ordered PbS0.125Se0.875 [Amm2, #38] was studied in LDA (VWN), where its theoretical bandgap energy equals 0.23 eV.

ordered In0.8Al0.2N [R-3m, #166] was studied in optB88-vdW, where its theoretical bandgap energy equals 0.70 eV.

Within optB88-vdW, CdZnNb2S7 [C2] (+0.75% biaxial strain in the (001) plane) is found to have a theoretical bandgap energy of 0.70 eV.

Within LDA, Pb2InVO6 [Pmm2, #25] (biaxial ε∥ = +2%, (001) plane) is found to have a theoretical bandgap energy of 1.12 eV.